| Crystal | Space group | System | Functional | Remark | Result |
|---|---|---|---|---|---|
| NbN (niobium mononitride) | P$\bar{6}$m2 | dissolved Ru, chemical potentials bounded by the elemental phases or spontaneous vacancy formation, competing compounds not considered | PBEsol on r²SCAN geometries | the same calculation in r2SCAN missed its lab check | Q (V_Nb mechanism, equilibrium, Nb-rich, from the most stable site) 5.92 eV; activation energy for Nb-vacancy-mediated diffusion at equilibrium under N-rich conditions, referenced to the most stable site 3.26 eV |
| dissociation of [Co(C$_{2}$H$_{3}$N$_{3}$)(H$_{2}$O)$_{5}$]³⁺ into [Co(C$_{2}$H$_{3}$N$_{3}$)(OH)(H$_{2}$O)$_{4}$]²⁺ and H⁺ in water | - | ligand, in any protonation state: 1,2,4-triazole | ωB97M-V/C-PCM//B3LYP-D4 with no outer waters and a literature proton hydration energy | the same calculation in ωB97M-V/SMD missed its lab check | −log₁₀ K$_{a}$ (T = 25 °C) -12.4 |
| 4H-carborundum | - | complex formed by a B substitutional on C and the O interstitial, 4H polytype, charge 0, spin 1/2, on the hexagonal site of C, about Cs symmetry, nucleus: B with 1 O at 1.40 Å and 3 Si at 1.89 to 2.09 Å, part of the defect and with the most spin | r²SCAN on HSE06 geometries | this charge is never the stable one; in a test radical the isotropic part was over 25% off the all-electron value | ¹¹B Fermi contact term A$_{iso}$ 50.9 MHz; b(¹¹B) (A∥ = a + 2b) 31.3 MHz |
| β-Si$_{3}$N$_{4}$ (0001) with surface densities of 6.0 nm⁻² for NH$_{2}$ and 6.0 nm⁻² for NH | - | N atom (in H7HfIN3Si; bonded to H, Si and Hf) of the adsorbed product of the step Hf-N-H* + SiH2I2 → Hf-N-SiH2I* + HI (earlier: HfCl4 binds at N-H and loses Cl as HCl, then NH3 replaces the grafted group's Cl with NH2, releasing HCl (three times)), adsorbed at an areal density of 0.67/nm² | r²SCAN on r²SCAN+rVV10 geometries | the product may have lower forms | initial-state Bader charge of N (no core hole) -1.76 e; final-state Bader charge of N, including the core-hole charge -1.46 e; screening electrons gained by the adsorbate with the core hole (Bader count, which overstates charge transfer) 0.17 |
| aniline adsorbed on bare TiN(100) | - | coverage 0.86 per nm², intact | vdW-DF2 | the same calculation in r2SCAN+rVV10 missed its lab check | E$_{slab}$+ads − E$_{slab}$ − E$_{ads}$,free -1.00 eV |
| gas-phase reaction Pt(thd)2 → Pt(thd) + thd | - | thd: 2,2,6,6-tetramethyl-3,5-heptanedionato | a collision-limit estimate on ωB97M(2)//PBE0-D3(BJ) | not checked against measurements | common logarithm of an upper bound on the high-pressure-limit rate constant in s⁻¹ at 200 °C -31.3; common logarithm of an upper bound on the high-pressure-limit rate constant in s⁻¹ at 300 °C -21.7; common logarithm of an upper bound on the high-pressure-limit rate constant in s⁻¹ at 400 °C -14.9 |
| layered hexagonal (held flat) GaN with Sc on 29.2% of the cation sites | - | stress-free, one quasi-random Ga34Sc14N48 cell | HSE06 on r²SCAN+rVV10 geometries | not checked against measurements | relative energy with respect to the wurtzite phase 243.9 meV per formula unit |
| gas-phase reaction P(NiPr2)3 → PH(NiPr2)2 + iPrN=CMe2 | - | - | transition-state theory on ωB97M-V//PBE0-D3(BJ) | not checked against measurements | log10 k$_{uni}$ (s⁻¹) in the high-pressure limit at 200 °C -22.6; log10 k$_{uni}$ (s⁻¹) in the high-pressure limit at 300 °C -16.2; log10 k$_{uni}$ (s⁻¹) in the high-pressure limit at 400 °C -11.7 |